formula & space group & case & theory & remark & result \\
\hline
ReMo$_{3}$SSe$_{7}$ & P3m1 & - & PET-MAD-S 1.6 (machine-learned potential) & doubtful: it includes the strain energy of another functional's geometry & formation energy -0.60 eV atom⁻¹ \\
ZnCd$_{2}$Se$_{2}$Te & P3m1 & - & GLLB-SC & - & directionally averaged hole effective mass (harmonic mean) 0.218 m0 \\
HfRuN$_{2}$ & P4/mmm & - & DFT-PBE & - & magnetic moment per atom 0.13 μB/atom \\
Ge$_{3}$Sn$_{3}$N$_{8}$ & Cc & - & DFT (r2SCAN) & - & formation energy 0.05 eV atom⁻¹ \\
ZnSnO3 & R32 & - & rigid-ion Morse (force field) & - & bulk modulus K 160 GPa \\
AgP$_{2}$SbSe$_{6}$ & C2 & - & DFT (LDA) & - & calculated smallest direct gap 1.047 eV \\
HfGe$_{3}$O$_{8}$ & Cmmm & under biaxial strain of -1.2% in the (001) plane & DFT (r2SCAN) & - & maximum first-shell bond length around germanium 1.932 angstrom; out-of-plane strain normal to (001) 0.806 % \\
cuprite red copper oxide & - & shear strain of +4.5% between the [001] and [110] directions & DFT-PBE & - & mean NN distance 1.865 angstrom; distance from oxygen to the closest atom in its first coordination shell 1.863 angstrom; maximum first-shell bond length around oxygen 1.870 angstrom \\
Al$_{3}$Ga$_{4}$As$_{7}$ & R3m & - & GFN1-xTB (tight binding) & - & mean atomic volume 23.0 Å^3/atom \\
AlWMo & Imm2 & at p = 16 GPa & WC & - & electronic density of states near the Fermi level (within about 0.2 eV) 0.604 states/eV per atom; mean magnitude of the group velocity on the Fermi surface 5.075 10⁵ m/s \\
W3MoB8 & P3m1 & - & SevenNet-l3i5 (machine-learned potential) & - & mean atomic volume 9.3 Å^3/atom \\
GdNi2Ga10 & Cmcm & - & PBE+U & - & maximum local spin moment 6.930 μB \\
MoReS$_{2}$Se$_{2}$ & - & freestanding sheet, +4.5% in-plane uniaxial strain perpendicular to the shortest lattice vector, other dimensions fixed & DFT-PBEsol & - & electronic density of states near the Fermi level (within about 0.2 eV) 0.519 states/eV per atom; total energy per atom referenced to zero strain 15.20 meV/atom; σ$_{2D}$ (uniaxial, tensile positive) 3.618 N/m \\
Mn2PAs & Pmc21 & -0.75% biaxial strain in the (001) plane & SevenNet-0 (machine-learned potential) & - & mean atomic volume 12.9 Å^3/atom \\
AgCuAl2 & P2/m & - & DFT-PBE & without LO-TO splitting & top zone-centre optical mode 320 1/cm \\
Li$_{2}$PdAl & F$\bar{4}$3m & fixed Li$_{2}$AgAl cell & PET-MAD-S 1.6 (machine-learned potential) & without LO-TO splitting & top zone-centre optical mode 391 1/cm \\
tungsten triselenide & P4/mbm & under biaxial strain of +1.5% in the (001) plane & GFN1-xTB (tight binding) & doubtful: it relaxed to a cell whose proportions differ from the given one's by over 8% & calculated energy band gap 0.58 eV \\
Li$_{2}$TaNbO$_{6}$ & R$\bar{3}$ & - & SevenNet-l3i5+D3(BJ) (machine-learned potential) & without LO-TO splitting & top zone-centre optical mode 876 1/cm \\
ZrMoN$_{2}$ & P$\bar{3}$m1 & -1% [0001] uniaxial strain & DFT-PBEsol & - & mean atomic volume 10.8 Å^3/atom \\
2H-CuInO2 & P63/mmc & - & DFT (LDA) & - & length of lattice vector a 3.277 angstrom; c-axis length 11.43 angstrom; ρ 6.574 g/cm3; mean NN distance 1.894 angstrom \\
Al3P2As & P3m1 & +2.25% biaxial strain in the (10-10) plane, other dimensions held & DFT-PBEsol & - & total energy per atom referenced to zero strain 12.39 meV/atom; average in-plane stress (σ$_{xx}$ + σ$_{yy}$)/2 (tensile > 0) 4.031 GPa \\
NbTi3O8 & P2/m & +1% biaxial strain in the (010) plane & DFT-PBEsol & - & total energy per atom referenced to zero strain 2.129 meV/atom; average in-plane stress (σ$_{xx}$ + σ$_{yy}$)/2 (tensile > 0) 3.632 GPa \\
WCr3N4 & P-6m2 & -2.4% biaxial strain in the (11-20) plane & SevenNet-0 (machine-learned potential) & - & mean atomic volume 8.8 Å^3/atom \\
Bi$_{2}$Te$_{2}$Se & - & freestanding sheet, +1.6% equibiaxial in-plane strain & DFT-PBE & - & calculated energy band gap 0.78 eV \\